At the r²SCAN level, amorphous Si77Na23 oxide (remark: a learned potential made the glass) shows a DC dielectric constant of 4.73.
At the r2SCAN+rVV10 level, amorphous Ge6Sb47Si11Te36 (remark: a learned potential made the glass) shows a mass density ρ_m of 5.566 g/cm3, a Young modulus of 25.6 GPa, a mean coordination number (MCN) of 2.93, an average bond length of 2.776 Å and a formation energy of 0.0736 eV per atom.
According to r2SCAN+rVV10, amorphous Ge27Se33Te40 (remark: a learned potential made the glass) has a mass density ρ_m of 4.875 g/cm3, a Young modulus of 19.1 GPa, a mean coordination number (MCN) of 2.58, an average bond length of 2.537 Å and a formation energy of -0.0581 eV per atom.
According to r2SCAN with HSE06's shift, amorphous Bi0.41La0.3W0.19Te0.1O1.835 (remark: a learned potential made the glass) has a calculated E_Tauc of 3.59 eV and an index of refraction (n) for 633 nm light of 2.088.
At the r2SCAN+D3 level, amorphous Ge15S61.6Sb7Se16.4 (remark: a learned potential made the glass) shows a formation energy of -0.119 eV per atom.
According to r²SCAN, amorphous Co0.75B0.25 (remark: a learned potential made the glass) has a mass density ρ_m of 8.223 g/cm3, a mean coordination number (MCN) of 12.1, an average bond length of 2.374 Å and a formation energy of 0.0204 eV per atom.
At the r2SCAN with HSE06's shift level, amorphous Se5Si38Te57 (remark: a learned potential made the glass) shows an index of refraction (n) for 1550 nm light of 2.940.
At the r²SCAN level, amorphous Al0.67Zr0.27Nb0.06O1.695 (remark: a learned potential made the glass) shows a DC dielectric constant of 13.6.
At the r²SCAN level, amorphous La0.41Zr0.3Ta0.29O1.94 (remark: a learned potential made the glass) shows a DC dielectric constant of 23.6.
At the r2SCAN+rVV10 level, amorphous Y0.64Hf0.36O1.68 (remark: a learned potential made the glass) shows a mass density ρ_m of 6.714 g/cm3, a Young modulus of 121 GPa, an average coordination number of the cations of 6.29, an average bond length of 2.222 Å and a formation energy of -3.81 eV per atom.
According to r²SCAN, amorphous Sn0.8Si0.12Zn0.08O1.92 (remark: a learned potential made the glass) has a DC dielectric constant of 13.7.
At the r²SCAN level, amorphous Ga11Ge26Te63 (remark: a learned potential made the glass) shows a DC dielectric constant of 23.1.
According to r2SCAN with HSE06's shift, amorphous Si0.84Ba0.16O1.84 (remark: a learned potential made the glass) has a calculated E_Tauc of 6.51 eV and an index of refraction (n) for 633 nm light of 1.546.
According to r²SCAN, amorphous Al88Sc6Zr6 oxynitride with 29% N (remark: a learned potential made the glass) has a DC dielectric constant of 10.4.
According to r2SCAN+rVV10, amorphous HfSiLaOxNy (Hf:Si:La = 43:40:17, O:N = 82:18) (remark: a learned potential made the glass) has a mass density ρ_m of 6.381 g/cm3, a Young modulus of 109 GPa, an average coordination number of the cations of 5.41, an average bond length of 2.077 Å and a formation energy of -3.06 eV per atom.
According to r2SCAN with HSE06's shift, amorphous Y0.66Zr0.26Nb0.08O1.71 (remark: a learned potential made the glass) has a calculated E_Tauc of 4.65 eV and an index of refraction (n) for 633 nm light of 2.062.
According to r²SCAN, amorphous As11Ge32Se33Te24 (remark: a learned potential made the glass) has a DC dielectric constant of 17.1.
According to r2SCAN+rVV10, amorphous Ge12Si8Te80 (remark: a learned potential made the glass) has a mass density ρ_m of 5.319 g/cm3, a Young modulus of 19.6 GPa, a mean coordination number (MCN) of 2.50, an average bond length of 2.693 Å and a formation energy of 0.0695 eV per atom.
At the r²SCAN level, amorphous Si0.7La0.3O1.85 (remark: a learned potential made the glass) shows a formation energy of -3.16 eV per atom.
At the r²SCAN level, amorphous Ga0.45Zn0.36In0.19O1.32 (remark: a learned potential made the glass) shows a DC dielectric constant of 14.3.
According to HSE06, amorphous Al52Si48 oxide (remark: a learned potential made the glass) has a calculated E_g including tail states of 5.63 eV.
At the r2SCAN+rVV10 level, amorphous Sn0.77Al0.1In0.08Zn0.05O1.86 (remark: a learned potential made the glass) shows a mass density ρ_m of 6.338 g/cm3, a Young modulus of 122 GPa, an average coordination number of the cations of 5.78, an average bond length of 2.056 Å and a formation energy of -1.87 eV per atom.
At the r²SCAN level, amorphous Si0.94Na0.06O1.91 (remark: a learned potential made the glass) shows a DC dielectric constant of 4.17.
According to r2SCAN with HSE06's shift, amorphous As10Ge24Sb8Te58 (remark: a learned potential made the glass) has an index of refraction (n) for 1550 nm light of 4.594.
At the r2SCAN+rVV10 level, amorphous Hf0.49Zr0.31Al0.11Si0.09O1.945 (remark: a learned potential made the glass) shows a mass density ρ_m of 7.024 g/cm3, a Young modulus of 134 GPa, an average coordination number of the cations of 6.05, an average bond length of 2.069 Å and a formation energy of -3.57 eV per atom.
At the r²SCAN level, amorphous As13Ge42Te45 (remark: a learned potential made the glass) shows a DC dielectric constant of 27.1.
According to r2SCAN+rVV10, amorphous Si0.64Zn0.24P0.12O1.82 (remark: a learned potential made the glass) has a mass density ρ_m of 2.771 g/cm3, a Young modulus of 63.1 GPa, an average coordination number of the cations of 3.98, an average bond length of 1.690 Å and a formation energy of -2.64 eV per atom.
According to r2SCAN+rVV10, amorphous Ge48S13Sb18Te21 (remark: a learned potential made the glass) has a mass density ρ_m of 5.147 g/cm3, a Young modulus of 35.4 GPa, a mean coordination number (MCN) of 3.19, an average bond length of 2.587 Å and a formation energy of 0.0444 eV per atom.
At the r2SCAN+rVV10 level, amorphous Si0.5Y0.4Li0.1O1.65 (remark: a learned potential made the glass) shows a mass density ρ_m of 3.605 g/cm3, a Young modulus of 83.2 GPa, an average coordination number of the cations of 4.91, an average bond length of 2.002 Å and a formation energy of -3.31 eV per atom.
According to r2SCAN+rVV10, amorphous Ge28S15Sb40Te17 (remark: a learned potential made the glass) has a mass density ρ_m of 5.341 g/cm3, a Young modulus of 29.9 GPa, a mean coordination number (MCN) of 3.06, an average bond length of 2.676 Å and a formation energy of 0.0341 eV per atom.
According to r²SCAN, amorphous In67Sn18Zn9Al6 oxide (remark: a learned potential made the glass) has a DC dielectric constant of 16.2.
At the r2SCAN+rVV10 level, amorphous Sn13Sb8Te79 (remark: a learned potential made the glass) shows a mass density ρ_m of 5.925 g/cm3, a Young modulus of 21.6 GPa, a mean coordination number (MCN) of 2.65, an average bond length of 2.926 Å and a formation energy of 0.0178 eV per atom.